At the DFT (PBEsol) level, the (110) surface of FePtCu (space group Imm2, #44) (8.6-Å-thick slab) shows a work function Φ of 5.21 eV.
According to r2SCAN+SOC, PtAu3 (space group R-3m, #166) has a DOS near E_F (about ±0.2 eV) of 0.378 states/eV per atom and a ⟨v_F⟩ of 8.503 10⁵ m/s.
According to WC, the (100) surface of Rh8Pd (space group I4/mmm, #139) (8.0-Å-thick slab) (remark: doubtful: it includes the strain energy of another functional's geometry) has a surface energy γ of 2.92 J/m².
According to r2SCAN+D3(BJ)-ATM, a two-dimensional (2D) nanosheet of AlPSiS (space group P3m1, #156) (1L) has a formation energy per atom of -0.58 eV/atom.